At the r2SCAN+rVV10 level, Al_3 on clean TiC(100) (lowest flat-lying form) shows a shortest Al-Al distance in the cluster of 2.60 Å, a closest contact with a surface C atom of 1.99 Å, a Σq_Bader over the cluster atoms of 1.88 e, a Hirshfeld net spin population N↑ − N↓ of the cluster of 1.1 μB and a cluster–support adhesion energy, E_adh (gas-phase cluster fixed in the adsorbed geometry as reference, positive for binding) of 6.24 eV.